First-principles data

Compound & Case & Theory & Activation barrier relative to the adsorbed reactant [eV] & Ea of the reverse step, with the products adsorbed apart as the reference [eV] & Energy of the activated complex relative to the reactant in the gas phase [eV] \\
\hline
reaction CH3OH* → CH3* + OH* on Ir(111) precovered with 1.9 (MeCp) per nm² & 1.61 nm² cell & RPBE//rev-vdW-DF2 & 2.29 & 2.14 & 2.26 \\